[PBEsol] SnGeSi₂O₈ (Imm2), at 5 GPa: hole conductivity effective mass (directional harmonic mean) = 1.292 m₀
[optB88-vdW] CaSrPI (Pmm2): hole conductivity effective mass (directional harmonic mean) = 0.945 m₀
[PBEsol+D3(BJ)] soda ash (C2/m), biaxial ε∥ = +1.5%, (001) plane (remark: doubtful): hole conductivity effective mass (directional harmonic mean) = 3.108 m₀
[PBE] TaY₃O₇ (Cmcm): hole conductivity effective mass (directional harmonic mean) = 1.753 m₀